Calculated properties

rev-vdW-DF2 gives the reaction Mo(N(CH3)2)3(NH)* → Mo(N(CH3)2)3* + NH* on Mo/N-terminated β-Mo2N(001) a d(Mo–N) at the transition state for the bond being cleaved of 3.32 Å, an absolute value of the transition-state imaginary frequency, frozen slab of 44 cm-1, a Bader charge on the adsorbate in the transition state (net) of -1.03 e and a ZPVE correction to the forward barrier height of -0.04 eV.